DFT results

Crystal	Case	Theory	Remark	Result
N$_2$H$_4$* → NH$_2$NH* + H* on Mo(110) precovered with 7.1 NH/nm²	lateral cell area: 1.12 nm²	r2SCAN+rVV10//rev-vdW-DF2	not checked against measurements; the layer rearranges into a lower form than its reference; the layer has a lower arrangement that the search missed; the search may have missed a lower arrangement of the layer	reaction energy (each species adsorbed separately) -1.30 eV
bare Ru(0001)	reaction C5H7O2* + H2O → Hacac + OH* at a full inhibitor layer of acetylacetone (enol) (bound by Hacac → C5H7O2* + ½ H2; 2.5 per nm²), 1.57 nm² cell	rev-vdW-DF2//r2SCAN+rVV10	r2SCAN+rVV10 missed its lab check on layers' densities and losses	reaction energy (from the separated reactants to the adsorbed products) -0.18 eV; reaction energy (from the separated reactants to the separated products) 0.88 eV; desorption energy of the gaseous product 1.06 eV
a-SiO$_2$ slab with 4.1 surface OH per nm²	reaction [C4H12NSi]* + Ru(cymene)(chd) → [C4H12NSi]Ru(cymene)* + chd (Ru(cymene)(chd) = (1,3-cyclohexadiene)(p-cymene)ruthenium) at a full inhibitor layer of bis(dimethylamino)dimethylsilane (bound by SiMe2(NMe2)2 + H* → SiC4H12N* + C2H7N; 2.1 per nm²), slab cell with a surface area of 1.45 nm²	optB88-vdW//r2SCAN+rVV10	not checked against measurements; a spectator ligand has slipped on or left its metal; one patch of a glass that a learned potential made; the slab has a lower form	reaction energy (from the separated reactants to the separated products) 2.37 eV
the reaction AlH(CH3)* → AlH* + CH3* on Al-terminated Al3Ta(110)	-	optB88-vdW//rev-vdW-DF2	this method puts whole depositions too far uphill	reaction energy (each species adsorbed separately) 0.68 eV